Within r²SCAN, Ti5VC3 (No. 12) is found to have a titanium 3d density of states at the Fermi energy per eV per titanium atom of 0.77, a vanadium 3d density of states at the Fermi energy per eV per vanadium atom of 0.89 and a carbon 2p density of states at the Fermi energy per eV per carbon atom of 0.051.

Within r²SCAN, ScZrMn4 (No. 216) is found to have a scandium 3d density of states at the Fermi energy per eV per scandium atom of 0.67, a zirconium 4d density of states at the Fermi energy per eV per zirconium atom of 0.77 and a manganese 3d density of states at the Fermi energy per eV per manganese atom of 0.47.

GdMg3 (Fm-3m) was studied in r²SCAN, where its gadolinium 5d density of states at the Fermi energy per eV per gadolinium atom equals 0.83 and its gadolinium 4f density of states at the Fermi energy per eV per gadolinium atom equals 0.034.

Within r²SCAN, Ni5RhZn4 (No. 123) is found to have a nickel 3d density of states at the Fermi energy per eV per nickel atom of 0.47, a rhodium 4d density of states at the Fermi energy per eV per rhodium atom of 0.92 and a zinc 3d density of states at the Fermi energy per eV per zinc atom of 0.010.

HfPt8 (No. 139) was studied in r²SCAN, where its hafnium 5d density of states at the Fermi energy per eV per hafnium atom equals 0.14 and its platinum 5d density of states at the Fermi energy per eV per platinum atom equals 0.96.

Sc2MgZnGa2 (No. 187) was studied in r²SCAN, where its scandium 3d density of states at the Fermi energy per eV per scandium atom equals 1.27, its zinc 3d density of states at the Fermi energy per eV per zinc atom equals 0.025, its gallium 4s density of states at the Fermi energy per eV per gallium atom equals 0.008 and its gallium 4p density of states at the Fermi energy per eV per gallium atom equals 0.44.

Hf2TiAlC (No. 123) was studied in r²SCAN, where its hafnium 5d density of states at the Fermi energy per eV per hafnium atom equals 0.71, its titanium 3d density of states at the Fermi energy per eV per titanium atom equals 1.04, its aluminum 3p density of states at the Fermi energy per eV per aluminum atom equals 0.084 and its carbon 2p density of states at the Fermi energy per eV per carbon atom equals 0.088.

TiV2Fe3 (No. 123) was studied in r²SCAN, where its titanium 3d density of states at the Fermi energy per eV per titanium atom equals 0.51, its vanadium 3d density of states at the Fermi energy per eV per vanadium atom equals 0.65 and its iron 3d density of states at the Fermi energy per eV per iron atom equals 0.61.

La5ZnSe4 (No. 139) was studied in r2SCAN+rVV10, where its lanthanum 5d density of states at the Fermi energy per eV per lanthanum atom equals 0.91, its lanthanum 4f density of states at the Fermi energy per eV per lanthanum atom equals 0.14, its zinc 3d density of states at the Fermi energy per eV per zinc atom equals 0.011 and its selenium 4p density of states at the Fermi energy per eV per selenium atom equals 0.051.

Within r²SCAN, MgMnSnS4 (No. 74) is found to have a manganese 3d density of states at the Fermi energy per eV per manganese atom of 0.18, a tin 5s density of states at the Fermi energy per eV per tin atom of 0.049, a tin 5p density of states at the Fermi energy per eV per tin atom of 0.003 and a sulfur 3p density of states at the Fermi energy per eV per sulfur atom of 0.11.

La2Co3IrP4 (No. 115) was studied in r²SCAN, where its lanthanum 5d density of states at the Fermi energy per eV per lanthanum atom equals 0.43, its lanthanum 4f density of states at the Fermi energy per eV per lanthanum atom equals 0.082, its cobalt 3d density of states at the Fermi energy per eV per cobalt atom equals 0.62, its iridium 5d density of states at the Fermi energy per eV per iridium atom equals 0.49 and its phosphorus 3p density of states at the Fermi energy per eV per phosphorus atom equals 0.23.

Within r²SCAN, SrPd5As3 (No. 63) is found to have a strontium 4d density of states at the Fermi energy per eV per strontium atom of 0.24, a palladium 4d density of states at the Fermi energy per eV per palladium atom of 0.29, an arsenic 4s density of states at the Fermi energy per eV per arsenic atom of 0.037 and an arsenic 4p density of states at the Fermi energy per eV per arsenic atom of 0.43.